Crystal & System & Functional & Remark & Result \\
\hline
substitutional Cl at the Si site 2.1 Å below the Ru/Si-terminated CsCl-type RuSi(110) surface & - & rev-vdW-DF2 & - & height of the chlorine atom over the uppermost atoms of the pristine surface -1.73 Å; distance of Cl from the ideal lattice position 0.53 Å; distance between Cl and the closest Ru atom 2.24 Å; net Bader charge of Cl -0.41 e; maximum host-atom displacement 0.66 Å \\
atomic Cl on the Ir(100) surface & 1.7 Cl atoms/nm², most stable site & rev-vdW-DF2 & the real surface reconstructs, unlike this one & height of the chlorine atom over the uppermost atoms of the pristine surface 1.97 Å; distance between Cl and the closest Ir atom 2.39 Å; net Bader charge of Cl -0.32 e \\
Cl incorporated at one Si lattice site in the surface plane of NiSi(010) with mixed Ni–Si termination & axes b < a < c, Cl relaxes off the site & rev-vdW-DF2 & - & height of the chlorine atom over the uppermost atoms of the pristine surface 1.45 Å; distance of Cl from the ideal lattice position 1.74 Å; distance between Cl and the closest Ni atom 2.21 Å; net Bader charge of Cl -0.50 e; maximum host-atom displacement 0.11 Å \\
Si-terminated TaSi$_2$(10$\bar{1}$2) surface with one Si atom at 1.9 Å depth replaced by Cl & Cl relaxes off the site & rev-vdW-DF2 & a host atom moved far off its site; metastable, as a structure with a displaced host atom lies lower & height of the chlorine atom over the uppermost atoms of the pristine surface -0.45 Å; distance of Cl from the ideal lattice position 1.47 Å; distance between Cl and the closest Ta atom 2.48 Å; distance between Cl and the closest Si atom 2.83 Å; net Bader charge of Cl -0.72 e; maximum host-atom displacement 1.32 Å \\
Cl in place of one Si atom 3.2 Å below the Si-terminated Mo3Si(110) surface & - & rev-vdW-DF2 & - & height of the chlorine atom over the uppermost atoms of the pristine surface -2.61 Å; distance of Cl from the ideal lattice position 0.63 Å; distance between Cl and the closest Mo atom 2.36 Å; net Bader charge of Cl -0.76 e; maximum host-atom displacement 0.22 Å \\
substitutional Cl on one Si site 2.5 Å below the Si-terminated (112) surface of tetragonal MoSi$_2$ & - & rev-vdW-DF2 & metastable, as a structure with a displaced host atom lies lower & height of the chlorine atom over the uppermost atoms of the pristine surface -2.43 Å; distance of Cl from the ideal lattice position 0.06 Å; distance between Cl and the closest Mo atom 2.53 Å; distance between Cl and the closest Si atom 2.68 Å; net Bader charge of Cl -0.66 e; maximum host-atom displacement 0.42 Å \\
Cl in place of one Mo atom in the top plane of the Mo(110) surface & Cl relaxes off the site & rev-vdW-DF2 & - & height of the chlorine atom over the uppermost atoms of the pristine surface 1.49 Å; distance of Cl from the ideal lattice position 1.96 Å; distance between Cl and the closest Mo atom 2.45 Å; net Bader charge of Cl -0.62 e; maximum host-atom displacement 0.11 Å \\
Cl adsorbed on Pd(100) & 1.6 Cl atoms/nm², most stable site & rev-vdW-DF2 & - & height of the chlorine atom over the uppermost atoms of the pristine surface 1.54 Å; distance between Cl and the closest Pd atom 2.52 Å; net Bader charge of Cl -0.35 e \\
Si-terminated MnP-type RhSi(011) with one Si atom replaced by Cl at a depth of 1.4 Å & axes b < a < c & rev-vdW-DF2 & metastable, as the impurity lies over 1 eV lower away from the site & height of the chlorine atom over the uppermost atoms of the pristine surface -1.17 Å; distance of Cl from the ideal lattice position 0.26 Å; distance between Cl and the closest Rh atom 2.37 Å; distance between Cl and the closest Si atom 2.73 Å; net Bader charge of Cl -0.45 e; maximum host-atom displacement 0.29 Å \\
transition-state structure for Cl diffusing into RuAl(100) (Al termination) & 1.4 Cl atoms/nm², between its most stable site on the surface and that up to 2.15 Å deep & rev-vdW-DF2 & the saddle leads to a state with a displaced host atom & height of the chlorine atom over the uppermost atoms of the pristine surface -0.65 Å; distance between Cl and the closest Ru atom 2.29 Å; distance between Cl and the closest Al atom 2.61 Å; net Bader charge of Cl -0.71 e \\
atomic chlorine occupying a subsurface interstice of aluminum/rhodium-terminated RhAl(110) & 1.3 Cl atoms/nm², most stable site 2.15 to 4.3 Å deep & rev-vdW-DF2 & - & height of the chlorine atom over the uppermost atoms of the pristine surface -2.88 Å; distance between Cl and the closest Al atom 2.17 Å; distance between Cl and the closest Rh atom 2.20 Å; net Bader charge of Cl -0.93 e \\
single Cl-for-Ni substitution 3.8 Å under the terminating Si plane of NiSi$_2$(111) & Cl relaxes off the site & rev-vdW-DF2 & - & height of the chlorine atom over the uppermost atoms of the pristine surface -2.76 Å; distance of Cl from the ideal lattice position 1.21 Å; distance between Cl and the closest Si atom 2.16 Å; net Bader charge of Cl -0.95 e; maximum host-atom displacement 0.84 Å \\
Cl in place of one Al atom 2.7 Å below the Al-terminated γ-TiAl(110) surface & indices of the four-atom cell, Cl relaxes off the site & rev-vdW-DF2 & - & height of the chlorine atom over the uppermost atoms of the pristine surface -2.71 Å; distance of Cl from the ideal lattice position 0.81 Å; distance between Cl and the closest Ti atom 2.44 Å; distance between Cl and the closest Al atom 2.88 Å; net Bader charge of Cl -0.99 e; maximum host-atom displacement 0.14 Å \\
Si-terminated PtSi(011) surface with one Si atom at 5.1 Å depth replaced by Cl & axes b < a < c & rev-vdW-DF2 & - & height of the chlorine atom over the uppermost atoms of the pristine surface -5.04 Å; distance of Cl from the ideal lattice position 0.45 Å; distance between Cl and the closest Pt atom 2.54 Å; net Bader charge of Cl -0.40 e; maximum host-atom displacement 0.66 Å \\
Si-terminated ZrSi$_2$(021) surface with one Si atom at 0.4 Å depth replaced by Cl & axes c < a < b & rev-vdW-DF2 & - & height of the chlorine atom over the uppermost atoms of the pristine surface 0.03 Å; distance of Cl from the ideal lattice position 0.61 Å; distance between Cl and the closest Zr atom 2.76 Å; distance between Cl and the closest Si atom 3.11 Å; net Bader charge of Cl -0.71 e; maximum host-atom displacement 0.21 Å \\
NiAl(110) slab with one Cl atom substituted at the Ni site 2.1 Å below its Al/Ni-terminated surface & - & rev-vdW-DF2 & - & height of the chlorine atom over the uppermost atoms of the pristine surface -1.55 Å; distance of Cl from the ideal lattice position 0.59 Å; distance between Cl and the closest Ni atom 2.55 Å; distance between Cl and the closest Al atom 2.57 Å; net Bader charge of Cl -1.06 e; maximum host-atom displacement 0.50 Å \\
Cl in place of one N atom in the top plane of the N-terminated ε-TaN(10-11) surface & Cl relaxes off the site & rev-vdW-DF2 & metastable, as the impurity lies lower away from the site & height of the chlorine atom over the uppermost atoms of the pristine surface 1.33 Å; distance of Cl from the ideal lattice position 1.68 Å; distance between Cl and the closest Ta atom 2.47 Å; net Bader charge of Cl -0.66 e; maximum host-atom displacement 0.18 Å \\